Simulation summary

Formula; Symmetry; Method; Remark; Energy per atom referenced to the R-3m structure [meV/atom]
orthorhombic boron monoselenide (BSe); Fmm2; hybrid DFT (HSE06); doubtful: it includes the strain energy of another functional's geometry; 15.15
rhombohedral Sr2SeTe; R3m; TPSSh; doubtful: it includes the strain energy of another functional's geometry; 72.59